* phosphorene/MoTeS bilayer: r2SCAN+rVV10 with HSE06 band edges conduction band offset E_c(phosphorene) − E_c(MoTeS) 0.871 eV